Simulation summary

Q: What does rev-vdW-DF2 give for ZrAgBi [P4/nmm]?
A: The average volume per atom is 23 A^3/atom.

Q: What does hybrid DFT (HSE06) give for lutetium molybdenum oxide (Lu₂MoO₆) [C2/c]?
A: The a-axis lattice thermal conductivity at 300 K (BTE, HSE06) is 2.46 W m⁻¹ K⁻¹, the HSE06-BTE κl ∥ b at 300 K is 2.04 W m⁻¹ K⁻¹, the κL along c at 300 K (HSE06, phonon BTE) is 2.68 W m⁻¹ K⁻¹, the thermal-conductivity-weighted median phonon mean free path at 300 K from HSE06 BTE calculations is 20.8 nm, the mean lattice contribution to the thermal conductivity at 300 K with all elements monoisotopic (Boltzmann equation, HSE06) is 2.33 W m⁻¹ K⁻¹ and the four-phonon scattering rate normalized to the total rate for heat-carrying phonons at 300 K (BTE at the HSE06 level) is 6.0 %.

Q: What does Boltzmann equation in PET-OMat, on a structure that the potential relaxed and DFT didn't give for potassium vanadium oxide (KVO₂) [R-3m] (temperature: 300)?
A: The wave-like tunneling fraction of κL at 300 K from the Boltzmann transport equation with a machine learning potential is 6.22 %, the Γ_4ph/Γ_total of heat-carrying modes (300 K, BTE, ML potential) is 7.3 %, the κ-weighted median phonon MFP (MLIP, BTE, 300 K) is 5.4 nm, the a-axis lattice thermal conductivity at 300 K (BTE, machine-learned potential) is 5.90 W m⁻¹ K⁻¹, the b-axis lattice thermal conductivity at 300 K (machine-learned interatomic potential, phonon BTE) is 5.90 W m⁻¹ K⁻¹ and the lattice thermal conductivity along [001] at 300 K obtained by solving the BTE with MLIP force constants is 4.66 W m⁻¹ K⁻¹.

Task: estimate the r²SCAN+rVV10 result for PbBiS₃Cl [C2/m].
Answer: calculated density 6.12 g/cm³, formation energy with respect to competing phases 34 meV/atom and crystal binding energy relative to isolated atoms 3.33 eV atom⁻¹

Q: What does DFT (r2SCAN) give for Nb₂O₃F₃ [C2/c]?
A: The enthalpy of formation is -3.1 eV atom⁻¹.

Task: estimate the r²SCAN+rVV10 result for lutetium sulfide (Lu₂S₃) [R-3c].
Answer: enthalpy of formation -2.3 eV atom⁻¹

Q: What does DFT (r2SCAN) give for Ac2ThSc3Bi4Sb2 [C2/m]?
A: The modulus of rigidity (G) is 33 GPa and the Young's modulus is 84 GPa.

Task: estimate the G0W0 with spin-orbit coupling result for cesium mercury tin telluride (Cs₂HgSnTe₄) [I-42m].
Answer: calculated Eg 1.5 eV

Task: estimate the r²SCAN with the gap of G0W0@r²SCAN, with independent particles result for Zn2Ge2Sb3As [C2] (gap: G0W0, wavelength: 365, period: 100, width: 30, height: 150).
Answer: n (film, λ = 365 nm) 3.67 and imaginary part of the film's refractive index at 365 nm 2.07

Task: estimate the DFT (r2SCAN) result for La₃Si₆N₁₁ [P4bm].
Answer: enthalpy of formation -1.5 eV atom⁻¹

Experimentally, BiB3O6 (C2) has a refractive index of 1.7854 (single crystal, middle principal value).
Task: estimate the r²SCANh, of the electrons alone, at long wavelengths result for alpha-BiB3O6 [C2].
Answer: Δn 0.155 and refractive index 1.791

Task: estimate the DFT (r2SCAN) result for LiZnSc₇Ge₄Mo₁₂S₄₂ [P3].
Answer: calculated Eg 1.2 eV

Task: estimate the r²SCAN+rVV10 result for KTe2 [I4/mmm].
Answer: average volume per atom 37 A^3/atom

Q: What does hybrid DFT (HSE06) give for LuNbO3 [Amm2]?
A: The calculated Eg is 2.2 eV.

Q: What does DFT (r2SCAN) give for rutile-type CrO₂?
A: The modulus of rigidity (G) is 125 GPa and the Young's modulus is 321 GPa.

Task: estimate the r²SCAN+U result for LiNiAsO₄ [P2/c].
Answer: average volume per atom 10 A^3/atom

Task: estimate the G0W0@r²SCAN (with r²SCAN's spin-orbit coupling added) result for platinum hafnium sulfide (Pt₂HfS₆) [P-31m].
Answer: calculated minimum direct band gap (G0W0+SOC) 2.18 eV and calculated G0W0+SOC direct–fundamental gap difference 0.15 eV

Q: What does DFT (r2SCAN) give for LaGe [Cmcm]?
A: The average volume per atom is 27 A^3/atom.

Task: estimate the hybrid DFT (HSE06) result for cadmium zinc phosphide (CdZn₂P₂) [P-3m1].
Answer: calculated Eg 0.1 eV

Q: What does perturbation theory (r²SCAN) give for Ag₂MgGeTe₄ [Pc]?
A: The high-frequency dielectric constant ε∞ used in the AMSET calculation is 9.0.

Q: What does Boltzmann equation in r²SCAN give for Pb₃Sb₄O₉ [R3] (temperature: 300)?
A: The r2SCAN Boltzmann-equation mean phonon linewidth relative to frequency at 300 K is 8.42 %.

Q: What does DFT (PBEsol) give for the Mg-Ag compound Mg₃Ag [Pm-3m]?
A: The incompressibility is 52 GPa.

Q: What does HSE06+D3 give for AlSbTe3 [R3m]?
A: The calculated smallest direct gap is 1.38 eV, the calculated density is 5.71 g/cm³ and the formation energy with respect to competing phases is 66 meV/atom.

Q: What does DFT (r2SCAN) give for the (210) face of beryllium sulfide (BeS₂) [Pa-3]?
A: The ionization energy is 6.0 eV.